Computed values

crystal; symmetry; case; theory; remark; electronic density of states near the Fermi level (within about 0.2 eV) [states/eV per atom]
TaIrAl; P6̄2m; -; LDA; -; 0.394
CaZr₄Zn₅; P4/mmm; (101) face, film 9.9 angstroms in thickness; r2SCAN; -; 0.812
Ti₄SiBi₂; -; (101)-oriented film, roughly 9 angstroms thick, using the ordered phase's crystallographic axes, outermost titanium atoms replaced by zirconium; r2SCAN; -; 1.024
YAlSi; I4₁md; (110) face, film 7.2 angstroms in thickness; LDA; -; 0.453
Rh₂ZnIn₂; P4/mbm; (100) face, film 9.8 angstroms in thickness; vdW-DF2; -; 0.575
LaScIn; P4/nmm; -; LDA; -; 1.587
CaPt₂Ga₂; P4/nmm; (100) face, film 6.1 angstroms in thickness; PBEsol; -; 0.306
PdAu₄In; C2/m; (100) face, film 8.7 angstroms in thickness; HSE06; doubtful; 0.442